Calculated properties

ZrAl3 (I4/mmm), D0₂₃ structure, (010)[100] shear, all other stresses relaxed | DFT-r2SCAN (remark: this method missed its lab check) | theoretical strength in shear τth (first local maximum of the Cauchy stress) 18.1 GPa | τ_ideal/G 0.162
near-interface V_Si decorated with H at the Si3N4–Si(001) interface, at a depth of 3.8 Å in the Si from interface 1 | DFT-HSE06 (remark: one site in one model; the defect moves or rebonds away from this site; includes a wider rearrangement of the stack; the carrier is trapped on other atoms nearby; the passivant doesn't stay bonded at the defect; not checked against measurements) | dissociation energy to release a free H atom with the Fermi level at midgap of Si (positive if bound) 2.57 eV
Zn-site-doped ZnO (P63mc, [Ge]/([Ge]+[Zn]) = 2.78%, N_Ge = 1.2×10²¹ cm⁻³), periodic dopant array, charge state q = 0, cell fixed to the undoped r2SCAN lattice, local symmetry 3m, no SOC | DFT-r2SCAN (remark: the same calculation in HSE06 missed its lab check; another form is close in energy, and other methods may prefer it; the Fermi level is uncertain) | Fermi level relative to the valence band maximum 2.718 eV | optical band gap widening 1.698 eV
unmodified HfO2(001) in the monoclinic phase, ordered monolayer of the carboxylic acid C7H5F9O2 (R-COOH → RCOO* + H*, R = 1H,1H,2H,2H-perfluorohexyl, H* on a surface anion), grafting density 3.79 molecules/nm², 1 per simulation cell | rev-vdW-DF2 (remark: this kind of calculation missed its lab check; includes a rearrangement of the surface) | z_max(molecules) − z_max(uncoated surface), excluding H atoms 9.3 Å
ordered Hf0.5Zr0.5O2 (Pc), H interstitial adjacent to Hf-site La, polar orthorhombic phase, Hf and Zr in alternate (001) planes, charge -1, spin 1/2, about C1 symmetry, nucleus: Zr with 7 O at 2.07 to 2.30 Å, with the most spin | r²SCAN on HSE06 geometries (remark: hardly checked against measurements for such a metal; this charge is never the stable one; much of the isotropic part may be the PAW potential's error; the isotropic part is numerically unsure by about 3 MHz; the orbital term is left out, and may be large; the isotropic part lacks core polarization; in a test radical the isotropic part was over 25% off the all-electron value) | ⁹¹Zr Fermi contact term A_iso 11.0 MHz
amorphous Ga-Zn oxide (Ga:Zn = 2:1), O vacancy holding one H (charge 0; as H on metal; the missing O was bonded to 3 Ga; nearest metals Ga at 2.2 Å, Ga at 2.3 Å, Ga at 2.4 Å, Ga at 2.7 Å and Zn at 3.0 Å) | HSE06 on r²SCAN geometries (remark: not checked against measurements; a learned potential made the glass; this form is never the stable one in HSE06) | square root of the second central moment of the full EPR spectrum due to In, Ga and H hyperfine interactions 122.3 mT | rms EPR linewidth ΔB_rms (whole pattern, In, Ga and H hyperfine structure, top-contributing nucleus left out) 1.0 mT | spin-density participation ratio normalised to a cell of about 170 atoms 0.027
gas-phase ion-pair formation e⁻ + SiH2(NMe2) → SiH2⁻ + NMe2⁺ (rearranged) + e⁻ | r²SCAN-D4//ωB97X-D3(BJ) (remark: not checked against measurements) | thermochemical threshold Eth(0 K) 7.71 eV
rutile SnO2 (P42/mnm), Zn on Sn's site, net spin 3 μB at charge +1 and 2 μB at charge 0 | DFT-HSE06 (remark: the same atoms are lower as another defect; such values missed their lab check) | emission linewidth at 0 K for electron capture by the +1 charge state 0.45 eV
CH3NH adsorbed on the Al/Cu-terminated (101) surface of θ-CuAl2 | RPBE//rev-vdW-DF2 (remark: the same calculation in rev-vdW-DF2 missed its lab check) | E_form (ref. CH4(g), NH3(g), H2(g)) 0.62 eV
dissociation of adsorbed CF into C and F adatoms on Ru(0001) with 3.9 preadsorbed O atoms per nm², in-plane cell area 1.02 nm² | rev-vdW-DF2 (remark: this method missed its lab check on clean surfaces' barriers) | barrier height from the adsorbed reactant to the transition state 1.15 eV | reverse barrier referenced to the products adsorbed separately 1.26 eV | transition-state energy relative to that on the clean surface, both referenced to the gas phase 0.77 eV
intermediate in the aqueous cleavage of the B-O bond of B(OH)2-OSi(OH)3 (a cluster model of borosilicate glass) by HF2⁻, 2 further explicit waters, etchant at 1 mol/L, associative path; at this point: adduct | B3LYP-D4/C-PCM | d(B–O) for the bond to the leaving group 1.445 Å | B–F bond distance (new bond) 1.441 Å | angle between the newly formed bond and the leaving-group bond 108 deg
Li_Cu in a-Cu50Ta50, average over sites | RPBE on r²SCAN geometries (remark: not checked against measurements; a learned potential made the glass; only 1 site gave a value; sites were chosen for an easy hop of the host's atom) | ΔE‡ for the hop into a neighboring Cu vacancy 0.53 eV
a Ga vacancy near the interface of SiO2 on the polar faces of Al0.25Ga0.75N, 1.2 Å into the Al0.25Ga0.75N from interface 2, the N face, (000-1), of Al0.25Ga0.75N against SiO2, at a site bonded to 4 N | TASK (remark: one site in one model; the defect moves or rebonds away from this site; includes a wider rearrangement of the stack; not converged with the cell's size; the same calculation in HSE06 missed its lab check) | E(+3/+2) − EV, with EV of Al0.25Ga0.75N 0.81 eV | E(+1/-2) − EV, with EV of Al0.25Ga0.75N 1.37 eV
CoSi (P2_13), randomly distributed O interstitials, concentration of 12.0 per 100 lattice sites, magnetic moments initialized parallel | DFT-PBEsol (remark: a cell changed shape, which a film might not allow; not fully relaxed) | Fermi-level DOS per atom 0.45 states/(eV atom)
wurtzite AlN (P6_3mc), Al-site As, total magnetization (μB): 1 for q = -1, 0 for q = -2 | DFT-HSE06 (remark: one charge is never the lowest (negative U); such values missed their lab check) | Franck–Condon shift dFC in charge state -1, from the geometry of charge state -2 0.92 eV | mean number of phonons emitted (Huang–Rhys factor) on relaxing in charge state -1 from the charge -2 geometry 18 | energy of the effective phonon mode at charge -1, 1D configuration coordinate for the -1/-2 transition 44 meV | Franck–Condon shift dFC in charge state -2, from the geometry of charge state -1 1.00 eV | mean number of phonons emitted (Huang–Rhys factor) on relaxing in charge state -2 from the charge -1 geometry 20 | energy of the effective phonon mode at charge -2, 1D configuration coordinate for the -1/-2 transition 44 meV
4H-SiC(0001) surface with 1 ML OH (one per outermost Si atom), ordered monolayer of the silanetriol C4H12O3Si (O-H* + R-Si(OH)3 → O-Si(OH)2R* + H2O, R = butyl), grafting density 3.49 molecules/nm², 2 per simulation cell | r²SCAN+rVV10 on rev-vdW-DF2 geometries (remark: not checked against measurements; on the hexagonally stacked one of this polytype's two terraces; the silanes aren't cross-linked) | grafting energy per molecule from the vapour onto the ungrafted surface (favourable when negative) -0.73 eV
β-Ga2O3 (C2/m), Mg on Ga's site next to Zn on Ga's site, charge 0, spin 1, on the Ga site with 4 O at a mean 1.84 Å and the Ga site with 6 O at a mean 2.00 Å, about C1 symmetry, nucleus: O with 2 Ga at 1.90 to 2.06 Å and 1 Zn at 2.01 Å, 3.15 Å from the atom with the most spin | r²SCAN on HSE06 geometries (remark: the ground state is unsure) | CQ(¹⁷O) -7.88 MHz | Voronoi atomic spin population ρ 0.637 electrons
β-Si3N4(0001) slab with 6.0 OH and 6.0 NH surface sites per nm², reaction O-H* + AlMe3 → O-AlMe2* + CH4 (first ligand exchange), in-plane supercell area of 1.50 nm² | HSE06-D3(BJ)//r²SCAN+rVV10 with a CCSD(T) cluster correction (remark: r2SCAN+rVV10 missed its lab check on barriers) | activation energy Ea measured from the adsorbed state 0.79 eV | TS energy relative to isolated reactants -0.42 eV | reverse barrier from the adsorbed products 1.92 eV
the gas-phase protolysis Rh(CH2CHCHCH2)Cp + HCl → Rh(CH2CHCHCH2)Cl + CpH | transition-state theory with Eckart tunneling on ωB97M-V//ωB97X-D3(BJ) (remark: this method missed its lab check on rates; part of the path wasn't followed, so the barrier may be higher) | log10(k∞/cm³ molecule⁻¹ s⁻¹) at 100 °C -28.0 | log10(k∞/cm³ molecule⁻¹ s⁻¹) at 200 °C -24.9 | log10(k∞/cm³ molecule⁻¹ s⁻¹) at 300 °C -22.8 | log10(k∞/cm³ molecule⁻¹ s⁻¹) at 400 °C -21.3
interstitially incorporated La in amorphous MgSiO3, defect charge 0, energetically preferred site of each cell, arithmetic mean over cells | DFT-r2SCAN (remark: this method missed its lab check; a learned potential made the glass; charge or spin leaves the guest in some cells) | nearest-neighbor distance of La 2.36 Å
the aqueous cleavage of the Si-O bond of Si(OSiH3)3-OH (a cluster model of SiO2) by HO2⁻ (keeping its O-O bond), 3 further explicit waters, etchant at 1 mol/L, an alternative to the lowest path found, associative path | ωB97M-V/C-PCM//B3LYP-D4 (remark: this method missed its lab check) | activation free energy at 25 °C (largest rise from the reactants or any earlier minimum) 70.4 kJ/mol
ordered Mg0.5Zn0.5Se (P-4m2), Se-site I, alloy with ordered site occupancies | r²SCAN+rVV10 with HSE06 band edges (remark: this method missed its lab check) | maximum stable charge state 1 e | lowest thermodynamically stable charge state 0.00 e
MoSi2 (I4/mmm), Mn migration by the interstitial mechanism | PBEsol on r²SCAN geometries (remark: not checked against measurements; may not be converged with the cell's size; a lower path may be missing) | solution energy at the highest saddle point, relative to bulk Mn 6.58 eV
HfSiO4 (I4_1/amd), Hf-site Cu, charge +1, spin 2, about C1 symmetry, nucleus: Cu with 5 O at 1.93 to 2.06 Å, part of the defect and with the most spin | DD-PBE0 on HSE06 geometries (remark: transition-metal guests' couplings missed their lab check; a lower, rearranged state exists; the orbital term is left out, and may be large) | ⁶³Cu anisotropic hyperfine constant b (A∥ = a + 2b) 11.9 MHz
a shorted capacitor of polar (Pca21) Hf0.5Zr0.5O2 (001) between Ti-ended TiN(111) electrodes, 8 cation planes thick, ordered alloy, rock-salt TiN strained to fit the film, abrupt single-domain model, polarization counted from cubic fluorite, with W in place of the metal of the electrode's first plane at its top interface, polarized toward the top interface | r²SCAN+rVV10 (remark: not checked against measurements; the reference film became distorted at an interface) | ΔΦB,n,top relative to the unmodified interface 1.21 eV
amorphous indium zinc oxide with an atomic In:Zn ratio of 2:1, O atom (neighbours In at 2.06 Å (which has 5 O), In at 2.09 Å (5 O), In at 2.13 Å (5 O)), non-defective cell, melt-quench realization 8, spectrum broadened by 1 eV, photon energies calibrated using the experimental ZnO peak | r²SCAN with a full core hole (remark: such values missed their lab check; a learned potential made the glass) | O K-edge absorption onset at a cross section of 0.25 Mb 531.50 eV | normalized first moment of the O K-edge XAS spectrum over 528–548 eV 538.02 eV | O K-edge XANES peak energy (peak 1 of 3) 532.8 eV | energy of the 2nd of 3 maxima in the oxygen K-edge X-ray absorption spectrum 535.1 eV | E_peak (O K-edge absorption, peak 3 of 3) 536.7 eV
Os(CO)4Cl2 in the solid state, molecular crystal, space group C2/c, Z = 2 in the primitive cell | PBE0-D4//rev-vdW-DF2 (remark: the same calculation in rev-vdW-DF2 missed its lab check on differences between like compounds) | sublimation energy at 0 K without ZPE 100.7 kJ/mol | Δ_subH at 298 K 95.5 kJ/mol | D4 vdW part of the vibrationless sublimation energy 84.2 kJ/mol
gas-phase ligand exchange between MoH3Cl2 and SiH4 to form MoH4Cl and SiH3Cl | CCSD(T)//ωB97X-D3(BJ) (remark: not checked against measurements; the saddle lies below the separated products; a lower saddle may exist; its basis overbinds saddles with such heavy atoms, so the barrier is probably too low) | Δ‡H at 298 K (doublet PES, referenced to separated reactants) 57.7 kJ/mol
F elimination from adsorbed RhF6 to adsorbed RhF5 on Si-terminated RhSi(011) (MnP-type, lattice axes b < a < c) carrying 7.6 I/nm², in-plane cell area 1.58 nm² | harmonic transition-state theory on optB88-vdW//rev-vdW-DF2 (remark: the same calculation in rev-vdW-DF2 missed its lab check on clean surfaces' barriers; the layer rearranges into a higher form than its reference, and a lower one may exist; any barrier to entering the layer is left out; may be too fast, as any rise to the separated fragments isn't counted) | log10(reaction probability per collision from the gas) at 300 °C, site blocking by the layer ignored 0.0
InGaZnO4 quenched into the amorphous state at 270 K ps⁻¹, Zn atom (bonded to 4 O; 2.66 Å from the defect) at an O vacancy with one H 2.7 Å away (charge -1; as H on metal; the missing O was bonded to 1 In, 1 Ga and 1 Zn; the metals nearest to the vacant site are In at 1.3 Å, Ga at 1.6 Å, Zn at 2.7 Å, In at 3.1 Å and Ga at 3.4 Å) | DFT-r2SCAN (remark: not checked against measurements; a learned potential made the glass; metals trap two of the electrons, and in HSE06 such forms are almost never as stable as charge +1; without the cell's charged background, about 0.2 eV higher per unit of positive charge; with the core hole its sign may differ) | initial-state Zn 1s binding energy relative to the average for zinc in the defect-free film 0.28 eV | initial-state contribution to the Zn 1s binding energy shift, referenced to the same atom with no defect present 0.41 eV
ZrSiO4 (I41/amd), N on O's site next to a vacancy of O, charge 0, spin 1/2, about Cs symmetry, nucleus: Zr with 1 N at 2.11 Å and 7 O at 2.14 to 2.34 Å, 3.55 Å from the atom with the most spin | DFT-HSE06 (remark: this charge is never the stable one; the isotropic part lacks core polarization) | Zr-91 spin-dipolar hyperfine constant A_dip (A∥ = A_iso + 2A_dip) -4.17 MHz
Al (Fm-3m), Mn-Ti complex formed by replacing two Al atoms with one Mn and one Ti, supercell, N_sites = 108 | DFT-r2SCAN (remark: not checked against measurements; may not be converged with the k-mesh; only an order of magnitude, with no vibrational entropy) | base-10 logarithm of the mass-action constant for pair formation at 100 °C (dilute solution, concentrations per host atom) 1.9 | base-10 logarithm of the mass-action constant for pair formation at 400 °C (dilute solution, concentrations per host atom) 1.7